Q: What does r2SCAN meta-GGA give for a silicon substitutional on boron (site 1 of 5) in monoclinic Al3 As8 B5 (space group Cm) (20% Si substitution)?
A: The density of states within about 0.4 eV of the Fermi level is 0.142 states/eV per atom.